Calculated properties

crystal & symmetry & system & experiment & functional & result \\
\hline
TiNb10(001) surface & #12 & 12.3 Å thin film & - & HISS & computed band gap Eg 0.00 eV \\
In3Se4 & C2/m & (110) surface, 7.6 Å film & - & SCAN+rVV10 & electronic DOS in a window of about ±0.2 eV centered on the Fermi energy 0.300 states/eV per atom \\
LaFe2Ga9 & #191 & neutral Ga self-interstitial, 24-atom host supercell & - & PBEsol & electronic DOS in a window of about ±0.4 eV centered on the Fermi energy 0.365 states/eV per atom \\
hafnium oxide (HfO2) & #31 & (100)-oriented surface, 3.4 Å thin film & bulk HfO2 (phase not stated): band gap = 5.55 eV & HSE06 & computed band gap Eg 5.67 eV \\